Calculated properties

Crystal & Space group & Case & Method & Electron effective mass m* [m0] \\
\hline
Pb2Mg5S4Se3 & R3m & on the lattice of Hg2Mg5S4Se3 & MS1 & 0.89 \\
SrZrO3 & Cmcm & - & GGA-PBEsol & 0.60 \\
YTiNO2 & I2_12_12_1 & - & AM05 & 0.75 \\
CaMgC2N4 & R-3m & - & GGA-PBEsol & 0.82 \\
C6H6Al2F2O4 & P-1 & - & HSE06+D3 & 1.32 \\
C12H24N2S2 & P-1 & at 3 GPa & r2SCAN+rVV10 & 3.05 \\
SrMg2O3 & Immm & on the lattice of BaMg2O3 & TM & 0.35 \\
AsOFCl2 & P21/c & at 2 GPa & rev-vdW-DF2 & 0.78 \\
LaAuSeSO8 & P3m1 & - & r²SCAN & 0.61 \\
Cs3Au2Cl3IBr & I-4m2 & - & GGA-PBEsol & 0.19 \\
6H-Ba3SrTa2O9 & - & +0.8% biaxial strain in the (0001) plane & r²SCAN & 1.29 \\
HgGaBr4 & P-1 & - & r2SCAN+rVV10 & 1.21 \\